DFT results

A neutral S monovacancy (site 4 of 4) in CdHgZnS₃ (space group P1, No. 1) (24-atom supercell, referenced to the pure elements) was studied in rev-vdW-DF2, where its E_form equals 2.4 eV.